CdHgSeTe (Pmm2) was studied in DFT (r2SCAN), where its lowest optical phonon frequency at Γ (imaginary shown as negative) equals 19.37 cm^-1.
platinum monosilicide (PtSi) (Pm-3m) was studied in DFT (PBE), where its average DOS within approximately ±0.2 eV of the Fermi level equals 0.328 states/eV per atom and its mean magnitude of the group velocity on the Fermi surface equals 9.844 10⁵ m/s.
Within DFT (LDA), TiSnS4 (P-3m1) (-0.8% biaxial strain in the (0001) plane) is found to have a lowest optical phonon frequency at Γ (imaginary shown as negative) of 35.24 cm^-1.
Cu2AuAl intermetallic (Fm-3m) (under 5 GPa) was studied in DFT (PBE), where its average volume per atom equals 13.7 Å3/atom.